Computed values

We ran MACE-MPA-0 (machine-learned potential) on K2TaI6 (Fm-3m) and found that its G_VRH is 5.93 GPa, its Hill Young's modulus EH is 15.18 GPa, its single-crystal elastic constant C11 is 17.44 GPa, its single-crystal elastic constant C12 is 8.49 GPa, its single-crystal elastic constant C44 is 7.16 GPa and its Poisson's ratio (Voigt–Reuss–Hill average) is 0.280.

We ran PET-OMat-S (machine-learned potential) on ordered Sn₀.₃Ge₀.₇ (No. 119) and found that its G_VRH is 27.45 GPa, its Hill Young's modulus EH is 69.09 GPa, its single-crystal elastic constant C11 is 89.59 GPa, its single-crystal elastic constant C12 is 18.67 GPa, its single-crystal elastic constant C13 is 34.58 GPa and its single-crystal elastic constant C33 is 74.06 GPa.

When Nb3PbO6 (P6322) is calculated with MACE-MPA-0 (machine-learned potential), the G_VRH is 53.93 GPa, the Hill Young's modulus EH is 142.3 GPa, the single-crystal elastic constant C11 is 310.2 GPa, the single-crystal elastic constant C12 is 142.2 GPa, the single-crystal elastic constant C13 is 42.36 GPa and the single-crystal elastic constant C33 is 184.6 GPa.

When PtCo₃ (No. 221) is calculated with PET-OMat-S (machine-learned potential), the G_VRH is 100.5 GPa, the Hill Young's modulus EH is 234.7 GPa, the single-crystal elastic constant C11 is 199.8 GPa, the single-crystal elastic constant C12 is 76.79 GPa, the single-crystal elastic constant C44 is 139.6 GPa and the Poisson's ratio (Voigt–Reuss–Hill average) is 0.168.

When Ti₂Pt₃Ni₃ (No. 47) is calculated with PET-OMat-S (machine-learned potential), the G_VRH is 101.7 GPa, the Hill Young's modulus EH is 262.8 GPa, the Poisson's ratio (Voigt–Reuss–Hill average) is 0.292, the isotropic aggregate VP is 5.144 km s⁻¹, the polycrystalline transverse sound velocity is 2.786 km s⁻¹ and the θD from the mean sound velocity is 388.0 K.

When Ru₆Cd₅P (No. 71) is calculated with PET-OMat-S (machine-learned potential), the G_VRH is 48.54 GPa, the Hill Young's modulus EH is 129.5 GPa, the Poisson's ratio (Voigt–Reuss–Hill average) is 0.334, the isotropic aggregate VP is 4.407 km s⁻¹, the polycrystalline transverse sound velocity is 2.202 km s⁻¹ and the θD from the mean sound velocity is 288.4 K.

We ran DFT-r2SCAN on Y3InN (Pm-3m) (on the lattice of Y3TiN) and found that its G_VRH is 68.72 GPa, its Hill Young's modulus EH is 164.3 GPa, its single-crystal elastic constant C11 is 181.6 GPa, its single-crystal elastic constant C12 is 44.06 GPa, its single-crystal elastic constant C44 is 68.70 GPa and its Poisson's ratio (Voigt–Reuss–Hill average) is 0.195.

We ran PET-MAD-S 1.6 (machine-learned potential) on Hf3Zr3RhSb2 (P-62m) and found that its G_VRH is 54.31 GPa, its Hill Young's modulus EH is 140.6 GPa, its single-crystal elastic constant C11 is 193.8 GPa, its single-crystal elastic constant C12 is 83.53 GPa, its single-crystal elastic constant C13 is 84.92 GPa and its single-crystal elastic constant C33 is 141.1 GPa.

When Y₃LuS₄Te₂ (No. 2) (P-1 order with 43% unlike pairs) is calculated with PET-OMAD-S+D3(BJ) (machine-learned potential), the G_VRH is 23.65 GPa, the Hill Young's modulus EH is 60.73 GPa, the maximum zone-centre vibrational frequency of the computational cell is 341.2 cm⁻¹, the energy relative to the C2 ordering is 1.198 meV atom⁻¹, the Poisson's ratio (Voigt–Reuss–Hill average) is 0.284 and the isotropic aggregate VP is 3.968 km s⁻¹.

We ran DFT-r2SCAN on AgCu₂PTe₄ (No. 121) and found that its G_VRH is 21.65 GPa, its Hill Young's modulus EH is 57.37 GPa, its single-crystal elastic constant C11 is 74.79 GPa, its single-crystal elastic constant C12 is 45.85 GPa, its single-crystal elastic constant C13 is 46.07 GPa and its single-crystal elastic constant C33 is 67.34 GPa.

When Fe₃Si₂ (No. 166) is calculated with MACE-MPA-0 (machine-learned potential), the G_VRH is 73.94 GPa, the Hill Young's modulus EH is 189.2 GPa, the single-crystal elastic constant C11 is 277.3 GPa, the single-crystal elastic constant C12 is 133.9 GPa, the single-crystal elastic constant C13 is 56.40 GPa and the single-crystal elastic constant C33 is 254.2 GPa.

We ran WC on Na₂SnBr₄ (No. 65) and found that its G_VRH is 7.44 GPa, its Hill Young's modulus EH is 18.69 GPa, its Poisson's ratio (Voigt–Reuss–Hill average) is 0.256, its isotropic aggregate VP is 2.470 km s⁻¹ and its polycrystalline transverse sound velocity is 1.415 km s⁻¹.

When Sc₂InSe (No. 166) is calculated with PET-OMat-S (machine-learned potential), the G_VRH is 29.06 GPa, the Hill Young's modulus EH is 76.29 GPa, the single-crystal elastic constant C11 is 104.7 GPa, the single-crystal elastic constant C12 is 37.15 GPa, the single-crystal elastic constant C13 is 58.77 GPa and the single-crystal elastic constant C33 is 93.80 GPa.

When RbK5P2 (P3m1) is calculated with PET-OMat-S (machine-learned potential), the G_VRH is 5.31 GPa, the Hill Young's modulus EH is 14.01 GPa, the single-crystal elastic constant C11 is 20.38 GPa, the single-crystal elastic constant C12 is 13.11 GPa, the single-crystal elastic constant C13 is 5.31 GPa and the single-crystal elastic constant C33 is 28.24 GPa.

When MoAg₂ (No. 71) is calculated with EAM (force field), the G_VRH is 33.52 GPa, the Hill Young's modulus EH is 91.91 GPa, the Poisson's ratio (Voigt–Reuss–Hill average) is 0.371, the isotropic aggregate VP is 4.051 km s⁻¹, the polycrystalline transverse sound velocity is 1.834 km s⁻¹ and the θD from the mean sound velocity is 238.0 K.

We ran MACE-MPA-0 (machine-learned potential) on MgZr₃N (No. 221) and found that its G_VRH is 63.97 GPa, its Hill Young's modulus EH is 163.6 GPa, its single-crystal elastic constant C11 is 205.4 GPa, its single-crystal elastic constant C12 is 81.91 GPa, its single-crystal elastic constant C44 is 65.50 GPa and its Poisson's ratio (Voigt–Reuss–Hill average) is 0.279.

We ran PET-MAD-S 1.6 (machine-learned potential) on SrLaAgZn (No. 8) and found that its G_VRH is 11.20 GPa, its Hill Young's modulus EH is 30.53 GPa, its maximum zone-centre vibrational frequency of the computational cell is 143.4 cm⁻¹, its energy relative to the Amm2 ordering is -4.791 meV atom⁻¹, its Poisson's ratio (Voigt–Reuss–Hill average) is 0.363 and its isotropic aggregate VP is 3.023 km s⁻¹.

We ran PET-OMat-S (machine-learned potential) on ordered Mg₀.₂Hg₀.₈S₀.₂Se₀.₈ (No. 160) and found that its G_VRH is 14.68 GPa, its Hill Young's modulus EH is 39.54 GPa, its single-crystal elastic constant C11 is 68.15 GPa, its single-crystal elastic constant C12 is 33.31 GPa, its single-crystal elastic constant C13 is 28.19 GPa and its single-crystal elastic constant C33 is 71.21 GPa.

When ordered ZnGa₀.₅Al₁.₅O₄ (No. 8) is calculated with MACE-MPA-0 (machine-learned potential), the G_VRH is 72.12 GPa, the Hill Young's modulus EH is 191.3 GPa, the Poisson's ratio (Voigt–Reuss–Hill average) is 0.326, the isotropic aggregate VP is 7.702 km s⁻¹, the polycrystalline transverse sound velocity is 3.911 km s⁻¹ and the θD from the mean sound velocity is 599.8 K.

We ran EAM (force field) on Ta₃Mo₅ (No. 44) and found that its G_VRH is 98.75 GPa, its Hill Young's modulus EH is 259.8 GPa, its Poisson's ratio (Voigt–Reuss–Hill average) is 0.316, its isotropic aggregate VP is 5.323 km s⁻¹, its polycrystalline transverse sound velocity is 2.763 km s⁻¹ and its θD from the mean sound velocity is 362.3 K.

We ran PET-OMat-S (machine-learned potential) on Co₂WGe₂ (No. 139) and found that its G_VRH is 36.30 GPa, its Hill Young's modulus EH is 102.6 GPa, its single-crystal elastic constant C11 is 230.3 GPa, its single-crystal elastic constant C12 is 192.7 GPa, its single-crystal elastic constant C13 is 153.4 GPa and its single-crystal elastic constant C33 is 310.4 GPa.

When ZrMo₇ (No. 123) is calculated with PET-MAD-S 1.6 (machine-learned potential), the G_VRH is 84.39 GPa, the Hill Young's modulus EH is 217.7 GPa, the single-crystal elastic constant C11 is 284.9 GPa, the single-crystal elastic constant C12 is 142.3 GPa, the single-crystal elastic constant C13 is 96.97 GPa and the single-crystal elastic constant C33 is 310.6 GPa.

When InB₂Sb₃ (No. 44) is calculated with PET-OMat-S (machine-learned potential), the G_VRH is 37.89 GPa, the Hill Young's modulus EH is 95.52 GPa, the Poisson's ratio (Voigt–Reuss–Hill average) is 0.261, the HV (empirical estimate) is 5.721 GPa, the isotropic aggregate VP is 4.413 km s⁻¹ and the polycrystalline transverse sound velocity is 2.511 km s⁻¹.

When Li2MgZnN2 (R3m) is calculated with PET-OMat-S (machine-learned potential), the G_VRH is 79.49 GPa, the Hill Young's modulus EH is 190.6 GPa, the single-crystal elastic constant C11 is 206.8 GPa, the single-crystal elastic constant C12 is 47.17 GPa, the single-crystal elastic constant C13 is 62.91 GPa and the single-crystal elastic constant C33 is 190.8 GPa.

When RbLiGeF₆ (No. 149) is calculated with SevenNet-l3i5 (machine-learned potential), the G_VRH is 14.04 GPa, the Hill Young's modulus EH is 36.22 GPa, the single-crystal elastic constant C11 is 52.18 GPa, the single-crystal elastic constant C12 is 21.66 GPa, the single-crystal elastic constant C13 is 17.00 GPa and the single-crystal elastic constant C33 is 44.31 GPa.

When Cr₂Rh₂CoNi (No. 6) is calculated with PET-OMat-S (machine-learned potential), the G_VRH is 102.0 GPa, the Hill Young's modulus EH is 262.1 GPa, the Poisson's ratio (Voigt–Reuss–Hill average) is 0.285, the isotropic aggregate VP is 5.890 km s⁻¹, the polycrystalline transverse sound velocity is 3.230 km s⁻¹ and the θD from the mean sound velocity is 467.0 K.

We ran rVV10 on C8H6CrSe4 (P-1) and found that its G_VRH is 3.65 GPa, its Hill Young's modulus EH is 9.69 GPa and its Poisson's ratio (Voigt–Reuss–Hill average) is 0.327.

We ran MACE-MPA-0 (machine-learned potential) on Sc4ZrCd5 (P4/mmm) and found that its G_VRH is 32.16 GPa, its Hill Young's modulus EH is 83.93 GPa, its single-crystal elastic constant C11 is 87.31 GPa, its single-crystal elastic constant C12 is 62.17 GPa, its single-crystal elastic constant C13 is 64.28 GPa and its single-crystal elastic constant C33 is 88.85 GPa.

We ran SevenNet-l3i5 (machine-learned potential) on La₄Pd₅In (No. 123) and found that its G_VRH is 7.70 GPa, its Hill Young's modulus EH is 22.27 GPa, its single-crystal elastic constant C11 is 89.09 GPa, its single-crystal elastic constant C12 is 57.07 GPa, its single-crystal elastic constant C13 is 57.21 GPa and its single-crystal elastic constant C33 is 100.0 GPa.

We ran PET-OMat-S (machine-learned potential) on TaV₃Pt₄ (No. 25) and found that its G_VRH is 56.69 GPa, its Hill Young's modulus EH is 156.3 GPa, its Poisson's ratio (Voigt–Reuss–Hill average) is 0.379, its isotropic aggregate VP is 4.369 km s⁻¹, its polycrystalline transverse sound velocity is 1.931 km s⁻¹ and its θD from the mean sound velocity is 261.9 K.

We ran vdW-DF-C09 on bismuth antimonide (No. 160) and found that its G_VRH is 20.09 GPa, its Hill Young's modulus EH is 51.53 GPa, its single-crystal elastic constant C11 is 91.68 GPa, its single-crystal elastic constant C12 is 25.18 GPa, its single-crystal elastic constant C13 is 25.14 GPa and its single-crystal elastic constant C33 is 43.59 GPa.

When Ba₂UCuO₆ (No. 87) is calculated with DFT-r2SCAN (remark: doubtful: the cell is unstable against strain in DFT), the G_VRH is 19.12 GPa, the Hill Young's modulus EH is 54.13 GPa, the single-crystal elastic constant C11 is 203.5 GPa, the single-crystal elastic constant C12 is 86.76 GPa, the single-crystal elastic constant C13 is 81.90 GPa and the single-crystal elastic constant C33 is 109.3 GPa.